According to ωB97M-V without VV10//ωB97X-D3(BJ), gaseous Re(O)Me (name: methyloxorhenium) (remark: not checked against measurements) has a mean static electronic polarizability of 9.64 Å³.

At the PBEsol level, a cluster of 6 Co atoms on Si(111) with each top Si atom bonded to one CH3 (lowest-energy geometry found, no chemical reaction with the support) (remark: the same calculation in r2SCAN+rVV10 missed its lab check; a larger cell may hold a lower, longer shape; rests on an intact structure that is metastable against reacting with the surface) shows an energy per atom relative to the bulk metal of 2.45 eV, a binding energy per atom against free atoms (positive if bound) of 3.37 eV and an energy to split into adsorbed clusters of 3 and 3 atoms of -7.96 eV.